Computed values

| Formula | System | Method | Remark | Result |
|---|---|---|---|---|
| amorphous In-Zn-O with In:Zn = 2:1 | In atom (with a share of the trapped electrons; neighbours O at 2.21, 2.21, 2.26, 2.30 and 2.37 Å; nearest metal In at 3.22 Å; 1.79 Å from the defect) at an O vacancy (charge 0; the missing O was bonded to 3 In; nearest metals In at 1.7 Å, In at 1.8 Å, In at 2.8 Å, In at 3.3 Å and In at 3.7 Å) | HSE06 on r²SCAN geometries | such values missed their lab check, which had only other elements; a learned potential made the glass | C_Q(¹¹⁵In) 143 MHz; electric-field-gradient (EFG) asymmetry η 0.68 |
| amorphous-phase In2O3 | In atom (bonded to 4 O; to 5 O without the defect; 2.19 Å from the defect) at an O vacancy (charge +2; the missing O was bonded to 4 In; nearest metals In at 2.2 Å, In at 2.3 Å, In at 2.3 Å, In at 2.7 Å and In at 3.6 Å) | r2SCAN | such values missed their lab check, which had only other elements; a learned potential made the glass; includes a lasting rearrangement of the glass; the sign means little, as η is near 1 | C_Q(¹¹⁵In) -193 MHz; electric-field-gradient (EFG) asymmetry η 0.96 |
| amorphous InGaZnO4 (cooled at 3 K/ps) | In atom (neighbours O at 2.11, 2.12, 2.18 and 2.47 Å; H at 1.76 Å; nearest metal Zn at 3.30 Å; 1.76 Å from the defect) at an O vacancy holding two H (charge 0; as two H on metals; the missing O was bonded to 1 In, 1 Ga and 2 Zn; nearest metals Ga at 1.9 Å, Zn at 2.2 Å, In at 2.4 Å, Zn at 2.5 Å and Ga at 3.5 Å) | HSE06 on r²SCAN geometries | such values missed their lab check, which had only other elements; a learned potential made the glass | C_Q(¹¹⁵In) 418 MHz; electric-field-gradient (EFG) asymmetry η 0.24 |
| amorphous phase of In-Ga-Zn-O with 4:1:1 cation stoichiometry | In atom (with a share of the trapped electrons; neighbours O at 2.23, 2.31, 2.33, 2.33 and 2.41 Å; nearest metal In at 2.94 Å; 1.62 Å from the defect) at an O vacancy (charge 0; the missing O was bonded to 2 In and 1 Ga; nearest metals In at 1.6 Å, In at 1.8 Å, Ga at 2.8 Å, In at 3.2 Å and In at 3.9 Å) | r2SCAN | such values missed their lab check, which had only other elements; a learned potential made the glass; includes a lasting rearrangement of the glass; the sign means little, as η is near 1 | C_Q(¹¹⁵In) 204 MHz; electric-field-gradient (EFG) asymmetry η 0.93 |
| amorphous In-Zn oxide (In:Zn = 5:1) | In atom (bonded to 6 O; 3.24 Å from the defect) at interstitial H (charge -1; as H on metal; nearest metals In at 1.9 Å, In at 1.9 Å, In at 2.1 Å, In at 3.0 Å and In at 3.2 Å) | LAK on r²SCAN geometries | such values missed their lab check, which had only other elements; a learned potential made the glass; usually not the lowest form at this charge; the sign means little, as η is near 1 | C_Q(¹¹⁵In) -186 MHz |
| amorphous In-Zn-O with In:Zn = 1:2 | In atom (bonded to 6 O; 3.86 Å from the defect) at an O vacancy holding one H (charge -1; as H on metal; the missing O was bonded to 2 In and 2 Zn; nearest metals Zn at 1.9 Å, Zn at 2.0 Å, In at 2.2 Å, In at 2.4 Å and Zn at 3.3 Å) | HSE06 on r²SCAN geometries | such values missed their lab check, which had only other elements; a learned potential made the glass; it may ionize in a larger cell; metals trap two of the electrons, and in HSE06 such forms are almost never as stable as charge +1; the sign means little, as η is near 1 | C_Q(¹¹⁵In) -94 MHz |
| amorphous phase of In-Ga-Zn-O with 2:1:2 cation stoichiometry | In atom (bonded to 6 O; 3.94 Å from the defect) at an O vacancy (charge 0; the missing O was bonded to 2 Ga and 1 Zn; nearest metals Ga at 1.4 Å, Ga at 1.7 Å, Zn at 2.0 Å, Zn at 3.0 Å and In at 3.2 Å) | LAK on r²SCAN geometries | such values missed their lab check, which had only other elements; a learned potential made the glass | C_Q(¹¹⁵In) -160 MHz |
| amorphous In-Ga-Zn oxide (In:Ga:Zn = 4:2:3) | In atom (bonded to 6 O; to 5 O without the defect; 3.41 Å from the defect) at an O vacancy (charge 0; the missing O was bonded to 1 In, 1 Ga and 1 Zn; nearest metals Ga at 1.5 Å, Zn at 1.6 Å, In at 2.1 Å, In at 3.2 Å and In at 3.4 Å) | r2SCAN | such values missed their lab check, which had only other elements; a learned potential made the glass | C_Q(¹¹⁵In) 235 MHz; electric-field-gradient (EFG) asymmetry η 0.63 |
| amorphous phase of In-Ga-Zn-O with 3:1:1 cation stoichiometry | In atom (bonded to 6 O at 2.07 to 2.28 Å), defect-free, quenched sample 2 | r2SCAN | such values missed their lab check, which had only other elements; a learned potential made the glass | C_Q(¹¹⁵In) -209 MHz; electric-field-gradient (EFG) asymmetry η 0.38 |
| amorphous In-Ga-O with In:Ga = 3:1 | In atom (bonded to 6 O; 3.19 Å from the defect) at an O vacancy holding one H (charge -1; as H on metal; the missing O was bonded to 1 In and 2 Ga; nearest metals Ga at 1.7 Å, Ga at 1.9 Å, In at 2.0 Å, In at 3.2 Å and Ga at 3.2 Å) | HSE06 on r²SCAN geometries | such values missed their lab check, which had only other elements; a learned potential made the glass; it may ionize in a larger cell; metals trap two of the electrons, and in HSE06 such forms are almost never as stable as charge +1 | C_Q(¹¹⁵In) -298 MHz |
| amorphous In-Ga-O with In:Ga = 2:1 | In atom (neighbours O at 2.15, 2.16, 2.22, 2.33, 2.38 and 2.63 Å; H at 1.82 Å; nearest metal Ga at 3.12 Å; 1.82 Å from the defect) at an O vacancy holding one H (charge +1; as H on metal; the missing O was bonded to 2 In and 1 Ga; nearest metals In at 2.0 Å, In at 2.1 Å, Ga at 2.8 Å, In at 3.1 Å and Ga at 3.2 Å) | HSE06 on r²SCAN geometries | such values missed their lab check, which had only other elements; a learned potential made the glass; includes a lasting rearrangement of the glass | C_Q(¹¹⁵In) -263 MHz; electric-field-gradient (EFG) asymmetry η 0.69 |
| amorphous In-Ga-Zn oxide (In:Ga:Zn = 2:2:1) | In atom (with a share of the trapped electrons; neighbours O at 2.07, 2.12, 2.32 and 2.51 Å; nearest metal In at 2.74 Å; 2.64 Å from the defect) at interstitial H (charge -1; as a hydroxyl; nearest metals In at 2.6 Å, Ga at 2.7 Å, In at 2.8 Å, In at 2.9 Å and In at 2.9 Å) | r2SCAN | such values missed their lab check, which had only other elements; a learned potential made the glass; the structure isn't a minimum in HSE06; metals trap two of the electrons, and in HSE06 such forms are almost never as stable as charge +1; includes a lasting rearrangement of the glass | C_Q(¹¹⁵In) -468 MHz; electric-field-gradient (EFG) asymmetry η 0.35 |
| amorphous phase of In-Ga-Zn-O with 1:2:1 cation stoichiometry | In atom (bonded to 5 O; 3.94 Å from the defect) at an O vacancy (charge 0; the missing O was bonded to 1 In, 2 Ga and 1 Zn; nearest metals Ga at 1.6 Å, In at 1.7 Å, Ga at 2.5 Å, Zn at 2.6 Å and In at 3.8 Å) | r2SCAN | such values missed their lab check, which had only other elements; a learned potential made the glass | C_Q(¹¹⁵In) 307 MHz; electric-field-gradient (EFG) asymmetry η 0.35 |
| amorphous phase of In-Ga-Zn-O with 2:1:3 cation stoichiometry | In atom (bonded to 6 O; 2.82 Å from the defect) at interstitial H (charge +1; as a hydroxyl; nearest metals Ga at 2.4 Å, In at 2.6 Å, In at 2.7 Å, In at 2.8 Å and In at 3.1 Å) | HSE06 on r²SCAN geometries | such values missed their lab check, which had only other elements; a learned potential made the glass | C_Q(¹¹⁵In) 182 MHz |
| amorphous In-Ga-Zn oxide (In:Ga:Zn = 1:3:2) | In atom (bonded to 5 O and 1 H; to 5 O without the defect; 1.98 Å from the defect) at an O vacancy holding one H (charge -1; as H on metal; the missing O was bonded to 2 In, 1 Ga and 1 Zn; nearest metals In at 2.0 Å, In at 2.2 Å, Ga at 2.2 Å, Zn at 2.3 Å and Ga at 3.5 Å) | r2SCAN | such values missed their lab check, which had only other elements; a learned potential made the glass; metals trap two of the electrons, and in HSE06 such forms are almost never as stable as charge +1 | C_Q(¹¹⁵In) 115 MHz; electric-field-gradient (EFG) asymmetry η 0.14 |
| amorphous phase of In-Ga-Zn-O with 1:3:6 cation stoichiometry | In atom (neighbours O at 2.05, 2.21, 2.24 and 2.30 Å; H at 1.72 Å; nearest metal Zn at 3.02 Å; 1.72 Å from the defect) at an O vacancy holding two H (charge 0; as two H on metals; the missing O was bonded to 1 In, 1 Ga and 2 Zn; nearest metals Ga at 1.8 Å, Zn at 1.8 Å, Zn at 2.5 Å, In at 2.9 Å and Zn at 3.5 Å) | LAK on r²SCAN geometries | such values missed their lab check, which had only other elements; a learned potential made the glass; includes a lasting rearrangement of the glass | C_Q(¹¹⁵In) -560 MHz; electric-field-gradient (EFG) asymmetry η 0.69 |
| amorphous phase of In-Ga-Zn-O with 10:1:1 cation stoichiometry | In atom (neighbours O at 2.01, 2.05, 2.08, 2.26 and 2.34 Å; nearest metal In at 3.27 Å; 2.51 Å from the defect) at an O vacancy (charge +2; the missing O was bonded to 3 In and 1 Zn; nearest metals In at 2.5 Å, In at 2.5 Å, In at 2.6 Å, Zn at 2.7 Å and In at 3.3 Å) | HSE06 on r²SCAN geometries | such values missed their lab check, which had only other elements; a learned potential made the glass; the sign means little, as η is near 1 | C_Q(¹¹⁵In) -287 MHz; electric-field-gradient (EFG) asymmetry η 0.99 |
| amorphous In-Zn-O with In:Zn = 1:3 | In atom (bonded to 6 O; 2.64 Å from the defect) at interstitial H (charge -1; as H on metal; nearest metals Zn at 1.7 Å, Zn at 1.7 Å, In at 2.6 Å, Zn at 2.8 Å and Zn at 3.0 Å) | LAK on r²SCAN geometries | such values missed their lab check, which had only other elements; a learned potential made the glass; usually not the lowest form at this charge; includes a lasting rearrangement of the glass; the sign means little, as η is near 1 | C_Q(¹¹⁵In) -198 MHz |
| amorphous In-Ga-Zn oxide (In:Ga:Zn = 3:1:2) | In atom (bonded to 5 O; 3.91 Å from the defect) at an O vacancy holding one H (charge +1; as H on metal; the missing O was bonded to 2 In and 1 Ga; nearest metals In at 2.0 Å, In at 2.4 Å, Ga at 2.4 Å, Ga at 3.2 Å and Zn at 3.5 Å) | HSE06 on r²SCAN geometries | such values missed their lab check, which had only other elements; a learned potential made the glass; the sign means little, as η is near 1 | C_Q(¹¹⁵In) 149 MHz |
| amorphous phase of In-Ga-Zn-O with 5:1:3 cation stoichiometry | In atom (bonded to 6 O; 2.76 Å from the defect) at interstitial H (charge +1; as a hydroxyl; nearest metals Zn at 2.4 Å, In at 2.6 Å, Ga at 2.6 Å, In at 2.8 Å and In at 3.1 Å) | HSE06 on r²SCAN geometries | such values missed their lab check, which had only other elements; a learned potential made the glass | C_Q(¹¹⁵In) 280 MHz |
| amorphous phase of In-Ga-Zn-O with 2:1:1 cation stoichiometry | In atom (bonded to 6 O at 2.19 to 2.27 Å), defect-free, quenched sample 3 | r²SCAN with semicore states | such values missed their lab check, which had only other elements; a learned potential made the glass | C_Q(¹¹⁵In) -130 MHz |
| amorphous In-Zn-O with In:Zn = 1:1 | In atom (bonded to 5 O and 1 H; to 5 O without the defect; 1.88 Å from the defect) at interstitial H (charge -1; as H on metal; nearest metals Zn at 1.7 Å, In at 1.9 Å, Zn at 2.5 Å, Zn at 3.2 Å and In at 3.3 Å) | LAK on r²SCAN geometries | such values missed their lab check, which had only other elements; a learned potential made the glass; usually not the lowest form at this charge | C_Q(¹¹⁵In) -225 MHz |
| amorphous phase of In-Ga-Zn-O with 1:1:4 cation stoichiometry | In atom (bonded to 5 O; 3.66 Å from the defect) at an O vacancy holding one H (charge -1; as H on metal; the missing O was bonded to 4 Zn; nearest metals Zn at 1.1 Å, Zn at 1.6 Å, Zn at 2.2 Å, Zn at 3.2 Å and Zn at 3.3 Å) | LAK on r²SCAN geometries | such values missed their lab check, which had only other elements; a learned potential made the glass; metals trap two of the electrons, and in HSE06 such forms are almost never as stable as charge +1; includes a lasting rearrangement of the glass | C_Q(¹¹⁵In) -239 MHz |
| amorphous phase of In-Ga-Zn-O with 1:1:2 cation stoichiometry | In atom (bonded to 5 O at 2.07 to 2.27 Å), defect-free, quenched sample 5 | r2SCAN | such values missed their lab check, which had only other elements; a learned potential made the glass | C_Q(¹¹⁵In) -181 MHz; electric-field-gradient (EFG) asymmetry η 0.56 |